DFT results

Within MACE-MPA-0 (machine-learned potential), YPdAs [P63mc] is found to have a lowest ω_opt(Γ) (< 0 if imaginary) of 82.16 cm⁻¹.

Within DFT-r2SCAN, Hf2S [P63/mmc] (+1.5% biaxial strain in the (0001) plane) is found to have a mean density of states in a window of roughly ±0.2 eV centred on EF of 0.366 states/eV per atom, a strain energy Es of 6.350 meV per atom and an average in-plane stress (tensile positive) of 3.582 GPa.

Within SevenNet-0 (machine-learned potential), Mn₃Ir [Pm3̄n, No. 223] (remark: not the ground state; without LO-TO splitting) is found to have a maximum zone-center phonon frequency (no LO-TO splitting) of 230 cm⁻¹.

ordered HgSi₀.₇₅Ge₀.₂₅Te [P3m1, No. 156] was studied in DFT-HSE06 (remark: doubtful: it includes the strain energy of another functional's geometry), where its ΔH_mix relative to HgGeTe (P3m1) and HgSiTe (P3m1) equals 1.840 meV per atom.

Within DFT-HSE06, Sc4Co [I4/m] (-0.5% biaxial strain in the (100) plane) is found to have an average volume per atom of 20.9 Å³ per atom.

NaAu [Fm3̄m, No. 225] was studied in PET-OMAD-S (machine-learned potential), where its average volume per atom equals 25.4 Å³ per atom.

Mg₃In₂O₆ [R3m, No. 160] was studied in PBEsol+D3(BJ), where its ΔHf equals -2.23 eV per atom.

CsOsF₆ [R3̄, No. 148] (uniaxial strain ε = -1.5% along [11̄00]) was studied in DFT (LDA), where its maximum site-projected spin moment equals 1.908 μ_B, its strain energy Es equals 0.650 meV per atom and its uniaxial stress (tension positive) equals -0.940 GPa.

Within DFT-PBEsol, NbRh₅ [Cmmm, No. 65] (+1.2% (001) biaxial strain) is found to have a mean density of states in a window of roughly ±0.2 eV centred on EF of 0.846 states/eV per atom, a strain energy Es of 5.683 meV per atom and an average in-plane stress (tensile positive) of 5.168 GPa.

Within PBEsol+D3, AgAuAlGaSe₄ [I4̄, No. 82] (remark: doubtful: it includes the strain energy of another functional's geometry) is found to have a ΔH_mix relative to AgAuGa₂Se₄ (I4̄) and AgAuAl₂Se₄ (I4̄) of 1.248 meV per atom.

Al₃P₂As [P3m1, No. 156] (uniaxial strain ε = +0.75% along [11̄00]) was studied in DFT-PBEsol, where its lowest ω_opt(Γ) (< 0 if imaginary) equals 74.59 cm⁻¹, its mean κ_lat (T = 300 K) equals 44.54 W/m·K, its phonon thermal conductivity perpendicular to the c-axis at 300 K equals 50.50 W/m·K, its c-axis component of the lattice thermal conductivity tensor at 300 K equals 32.62 W/m·K and its average lattice thermal conductivity of the isotopically pure crystal at 300 K equals 44.54 W/m·K.

Within DFT-PBEsol, PdPt₂Te₃Se₃ [R3, No. 146] is found to have a mean density of states in a window of roughly ±0.4 eV centred on EF of 0.391 states/eV per atom, a Voigt–Reuss–Hill shear modulus of 35.25 GPa, an isotropic Young's modulus in the Voigt–Reuss–Hill (VRH) scheme of 90.70 GPa, a highest phonon frequency at q = 0 for the cell used in the calculation of 195.6 cm⁻¹, a ΔH_mix relative to PdTeSe (P3m1) and PtTeSe (P3m1) of 2.396 meV per atom and a ν_VRH of 0.286.

PtNiSi₂ [Pmc2₁, No. 26] (same cell size and shape as CoNiSi₂) was studied in DFT-HSE06, where its calculated bandgap equals 0.00 eV.

PdNiSn₄ [P4/mmm, No. 123] was studied in PET-OMat-S (machine-learned potential), where its bulk modulus B equals 74 GPa.

Within B1WC, GaAl₂P₂As [I4̄m2, No. 119] is found to have a calculated Eg^dir of 2.525 eV.

Within DFT-PBEsol, Zr₂PdAs₃ [P4̄m2, No. 115] is found to have a mean density of states in a window of roughly ±0.2 eV centred on EF of 0.406 states/eV per atom, a Voigt–Reuss–Hill shear modulus of 43.48 GPa, an isotropic Young's modulus in the Voigt–Reuss–Hill (VRH) scheme of 117.7 GPa, a C11 of 187.2 GPa, a C12 of 125.3 GPa and a C13 of 95.56 GPa.